Simulation summary

Calculations on BaCaSnO₄ in No. 63 (on the lattice of BaSrSnO4) with DFT (PBEsol) (remark: without LO-TO splitting) yield a highest optical phonon frequency at Γ of 734 1/cm.
With DFT (r2SCAN), we obtain for δ-YH2 in Fm-3m an intrinsic resistivity at 300 K of 16.1 μΩ-cm.